Q: What does DFT-r2SCAN give for NaCuAlF6 (space group P-31c)?
A: The electron density-of-states effective mass is 17 m_0, the effective DOS N_c (T = 300 K) is 1.7e+21 cm^-3, the energy separation to the next conduction band of the same spin is 0.00 eV, the separation between E_c↑ and E_c↓ is 3.81 eV, the effective hole mass is 31 m_0 and the m*_DOS,h is 17 m_0.

Task: estimate the DFT-r2SCAN result for KAg2SnF8 (space group P2/m).
Answer: electron density-of-states effective mass 21 m_0, effective DOS N_c (T = 300 K) 2.4e+21 cm^-3, energy separation to the next conduction band of the same spin 2.16 eV, effective hole mass 21 m_0, m*_DOS,h 16 m_0 and effective DOS N_v (T = 300 K) 1.6e+21 cm^-3

Task: estimate the r2SCAN+rVV10 result for K2MnGeSe4 (space group I-42m).
Answer: electron density-of-states effective mass 0.67 m_0, effective DOS N_c (T = 300 K) 1.4e+19 cm^-3, energy separation to the next conduction band of the same spin 0.48 eV, effective hole mass 3.7 m_0, m*_DOS,h 6.5 m_0 and effective DOS N_v (T = 300 K) 4.1e+20 cm^-3

Task: estimate the DFT-r2SCAN result for K3TlAc2O6 (space group C2/m).
Answer: electron density-of-states effective mass 0.53 m_0, effective DOS N_c (T = 300 K) 9.7e+18 cm^-3, splitting between the lowest and second-lowest conduction bands 3.29 eV, effective hole mass 3.9 m_0, m*_DOS,h 8.4 m_0 and effective DOS N_v (T = 300 K) 6.1e+20 cm^-3

Q: What does r2SCAN+rVV10 give for CaAl2Si2-type BaMg2As2?
A: The electron density-of-states effective mass is 1.3 m_0, the effective DOS N_c (T = 300 K) is 3.6e+19 cm^-3, the splitting between the lowest and second-lowest conduction bands is 1.70 eV, the effective hole mass is 0.62 m_0, the m*_DOS,h is 1.4 m_0 and the effective DOS N_v (T = 300 K) is 4.1e+19 cm^-3.

Task: estimate the r2SCAN+rVV10 result for Fr2HgPo2 (space group C2/m).
Answer: electron density-of-states effective mass 0.25 m_0, effective DOS N_c (T = 300 K) 3.2e+18 cm^-3, splitting between the lowest and second-lowest conduction bands 1.43 eV, effective hole mass 0.67 m_0, m*_DOS,h 0.70 m_0 and effective DOS N_v (T = 300 K) 1.5e+19 cm^-3

Task: estimate the r2SCAN+rVV10 result for Sr4Bi2O (space group P21/m).
Answer: electron density-of-states effective mass 0.12 m_0, effective DOS N_c (T = 300 K) 1e+18 cm^-3, splitting between the lowest and second-lowest conduction bands 0.41 eV, effective hole mass 0.42 m_0, m*_DOS,h 0.70 m_0 and effective DOS N_v (T = 300 K) 1.5e+19 cm^-3

Q: What does DFT-r2SCAN give for CuV4O11 (space group Cm)?
A: The electron density-of-states effective mass is 4.1 m_0, the effective DOS N_c (T = 300 K) is 2.1e+20 cm^-3, the energy separation to the next conduction band of the same spin is 0.03 eV, the separation between E_c↑ and E_c↓ is 0.11 eV, the effective hole mass is 8.7 m_0 and the m*_DOS,h is 6.4 m_0.

Q: What does r2SCAN+rVV10 give for LiScPaSe4 (space group Imma)?
A: The electron density-of-states effective mass is 1.2 m_0, the effective DOS N_c (T = 300 K) is 3.5e+19 cm^-3, the energy separation to the next conduction band of the same spin is 0.00 eV, the m*_DOS,h is 23 m_0, the effective DOS N_v (T = 300 K) is 2.7e+21 cm^-3 and the energy separation to the next valence band of the same spin is 0.00 eV.

Task: estimate the r2SCAN+rVV10 result for Rb2NpI5Cl (space group I4mm).
Answer: electron density-of-states effective mass 9.6 m_0, effective DOS N_c (T = 300 K) 7.5e+20 cm^-3, energy separation to the next conduction band of the same spin 0.00 eV, effective hole mass 2.2 m_0, m*_DOS,h 5.2 m_0 and effective DOS N_v (T = 300 K) 3e+20 cm^-3

Q: What does DFT-r2SCAN give for Ba2GdNbO6 (space group Fm-3m)?
A: The electron density-of-states effective mass is 3.0 m_0, the effective DOS N_c (T = 300 K) is 1.3e+20 cm^-3, the energy separation to the next conduction band of the same spin is 0.00 eV, the separation between E_c↑ and E_c↓ is 0.17 eV, the effective hole mass is 1.1 m_0 and the m*_DOS,h is 3.3 m_0.

Q: What does r2SCAN+rVV10 give for C7H6CdN4S2 (space group P21/c)?
A: The electron density-of-states effective mass is 13 m_0, the effective DOS N_c (T = 300 K) is 1.1e+21 cm^-3, the splitting between the lowest and second-lowest conduction bands is 0.00 eV, the effective hole mass is 11 m_0, the m*_DOS,h is 7.9 m_0 and the effective DOS N_v (T = 300 K) is 5.6e+20 cm^-3.

Task: estimate the DFT-r2SCAN result for KHfS2F (space group P21/m).
Answer: electron density-of-states effective mass 2.8 m_0, effective DOS N_c (T = 300 K) 1.2e+20 cm^-3, splitting between the lowest and second-lowest conduction bands 0.39 eV, effective hole mass 0.59 m_0, m*_DOS,h 2.8 m_0 and effective DOS N_v (T = 300 K) 1.2e+20 cm^-3

Q: What does r2SCAN+rVV10 give for SrIn4S7 (space group Pmmn)?
A: The electron density-of-states effective mass is 0.28 m_0, the effective DOS N_c (T = 300 K) is 3.7e+18 cm^-3, the splitting between the lowest and second-lowest conduction bands is 0.04 eV, the effective hole mass is 1.3 m_0, the m*_DOS,h is 2.4 m_0 and the effective DOS N_v (T = 300 K) is 9.3e+19 cm^-3.

Task: estimate the r2SCAN+U result for MgMn2V2O8 (space group Amm2).
Answer: electron density-of-states effective mass 3.8 m_0, effective DOS N_c (T = 300 K) 1.8e+20 cm^-3, energy separation to the next conduction band of the same spin 0.05 eV, effective hole mass 15 m_0, m*_DOS,h 13 m_0 and effective DOS N_v (T = 300 K) 1.2e+21 cm^-3

Q: What does r2SCAN+U give for CrO(PO4) (space group Cc)?
A: The electron density-of-states effective mass is 23 m_0, the effective DOS N_c (T = 300 K) is 2.9e+21 cm^-3, the energy separation to the next conduction band of the same spin is 0.00 eV, the effective hole mass is 4.3 m_0, the m*_DOS,h is 3.9 m_0 and the effective DOS N_v (T = 300 K) is 1.9e+20 cm^-3.